First-principles data

- orthorhombic Nb4PdAg in Cmmm, No. 65: HSE06 hybrid DFT formation energy per atom -0.1 eV/atom